{"formula": "(110)-oriented tungsten with 4.7 × 10¹⁴ chlorine atoms/cm² added to its bare surface", "case": "recoil ejection of Cl from the surface, primary knock-on atom Cl in the topmost position, 3 Cl–W bonds to the slab, directed along the normal toward vacuum, 0.85 nm² cell, 0 K", "xc": "r2SCAN", "mean length of its Cl-W bonds to the surface (before the kick) [Å]": 2.55, "net atomic charge from Bader analysis of the Cl atom about to be kicked [e]": -0.59, "mean Bader charge ⟨q_W⟩ of its bonding partners before the recoil [e]": 0.17}